Formula	Symmetry	System	Theory	Surface energy [J/m^2]
Rh8Al	I4/mmm	(110) surface, 22.7 Å film	r2SCAN meta-GGA	2.4